Task: estimate the MS-PBEl result for AlCu(010) surface (P2₁/m) (10.0 Å slab).
Answer: DOS within ~0.2 eV of EF 0.378 states/eV per atom

Task: estimate the DFT-r2SCAN result for the (001) surface of HfCrSi (Pnma) (11.7 Å film).
Answer: DOS within ~0.2 eV of EF 0.679 states/eV per atom

Task: estimate the DFT (LDA) result for Mg₂LaZn₂(100) surface (I4/mmm) (6.5 Å slab).
Answer: DOS within ~0.2 eV of EF 0.916 states/eV per atom

Task: estimate the DFT-PBEsol result for the (110) surface of Fe5GaAl4 (P4/mmm) (4.0 Å film).
Answer: DOS within ~0.2 eV of EF 0.986 states/eV per atom, near-EF spin polarization -50.75 % and largest local magnetic moment (spin contribution) 2.149 Bohr magnetons

Task: estimate the vdW-DF3-opt1 result for the (11-20) surface of Ta3MoGa2C2 (P3m1) (4.6 Å film).
Answer: DOS within ~0.2 eV of EF 0.571 states/eV per atom

Task: estimate the DFT-PBEsol result for the (110) surface of Ba5Ca (P4/mmm) (10.3 Å film).
Answer: DOS within ~0.2 eV of EF 1.452 states/eV per atom

Task: estimate the DFT-HSE06 result for a (10-10) film of Nb4V2C3 (about 9 Å thick ({11-20} on the underlying hexagonal axes), with W for the outermost Nb).
Answer: DOS within ~0.2 eV of EF 0.300 states/eV per atom, near-EF spin polarization 6.80 % and largest local magnetic moment (spin contribution) 1.404 Bohr magnetons

Task: estimate the MS-B86bl result for a (0001)-oriented slab of MgFe₆Ge₄ (≈13-Å-thick layer with the outermost Ge substituted by Pb, indices in the ordered crystal's lattice basis).
Answer: DOS within ~0.2 eV of EF 0.762 states/eV per atom, near-EF spin polarization -26.18 % and largest local magnetic moment (spin contribution) 2.302 Bohr magnetons

Task: estimate the DFT-r2SCAN result for Pd₂AsTe(100) surface (P2₁/c) (8.1 Å slab).
Answer: DOS within ~0.2 eV of EF 0.393 states/eV per atom

Task: estimate the rev-vdW-DF2 result for the (0001) surface of TaAlSi (P3212) (9.0 Å film).
Answer: DOS within ~0.2 eV of EF 0.598 states/eV per atom

Q: What does DFT-r2SCAN give for a (110)-oriented slab of VCoAs (≈8-Å-thick layer with the outermost Co substituted by Fe, indices in the ordered crystal's lattice basis) (remark: doubtful)?
A: The DOS within ~0.2 eV of EF is 0.282 states/eV per atom, the near-EF spin polarization is 93.19 % and the largest local magnetic moment (spin contribution) is 2.214 Bohr magnetons.

Task: estimate the vdW-DF2 result for vanadium ditelluride (R3m).
Answer: DOS within ~0.2 eV of EF 0.463 states/eV per atom, average vF 1.834 10⁵ m/s, near-EF spin polarization -55.17 % and largest local magnetic moment (spin contribution) 0.906 Bohr magnetons

Q: What does DFT (LDA) give for Sc₃AgIn₂(110) surface (P4/mmm) (4.7 Å slab)?
A: The DOS within ~0.2 eV of EF is 1.369 states/eV per atom.

Task: estimate the r2SCAN+SOC result for the (100) surface of BaZn2InSn (P4/nmm) (9.3 Å film) (remark: doubtful).
Answer: DOS within ~0.2 eV of EF 0.364 states/eV per atom

Q: What does DFT-HSE06 give for the (100) surface of MnRh2Sb (I4/mmm) (4.1 Å film)?
A: The DOS within ~0.2 eV of EF is 0.396 states/eV per atom, the near-EF spin polarization is -2.75 % and the largest local magnetic moment (spin contribution) is 4.511 Bohr magnetons.

Task: estimate the HSE03 result for TiV₃(101) surface (P4/nmm) (8.7 Å slab).
Answer: DOS within ~0.2 eV of EF 0.970 states/eV per atom